When Cu(100) under 1.5% of biaxial compression is calculated with DFT (PBEsol), the work function Φ is 4.67 eV.
When gaseous Sc(OH) (name: hydroxoscandium) is calculated with r2SCAN-D4//ωB97X-D3(BJ), the ΔE_elec(triplet − singlet) is 0.08 eV.